Ti2NbMo2Cu3 (P4/mmm)
functional: r2SCAN meta-GGA
cell volume per atom: 15 Å3/atom

tetragonal Rh2AcGe2 (I4/mmm, No. 139)
functional: r2SCAN meta-GGA
cell volume per atom: 20 Å3/atom

tetragonal OsLa2 (I4/mmm, No. 139)
functional: DFT (PBE)
cell volume per atom: 25 Å3/atom

tetragonal PaInO4 (P4/mmm, No. 123)
functional: r2SCAN meta-GGA
cell volume per atom: 12 Å3/atom

rhombohedral ordered Mg0.5Zn0.5O (R-3m, No. 166)
functional: r2SCAN meta-GGA
cell volume per atom: 9 Å3/atom

rhombohedral NbLaN2 (R-3m, No. 166)
functional: r2SCAN meta-GGA
cell volume per atom: 14 Å3/atom

cubic PdRuY2 (Fm-3m, No. 225)
functional: r2SCAN meta-GGA
cell volume per atom: 20 Å3/atom

tetragonal Al4Ac (I4/mmm, No. 139)
functional: r2SCAN meta-GGA
cell volume per atom: 22 Å3/atom

Li2Sr3P2 (R-3m)
functional: BEEF-vdW
cell volume per atom: 28 Å3/atom

MgHfPd (P4/nmm)
functional: r2SCAN meta-GGA
cell volume per atom: 18 Å3/atom

rhombohedral Zr2BI2 (R-3m, No. 166)
functional: rev-vdW-DF2
cell volume per atom: 24 Å3/atom

orthorhombic RbOH (Pnma, No. 62)
functional: r2SCAN meta-GGA
cell volume per atom: 17 Å3/atom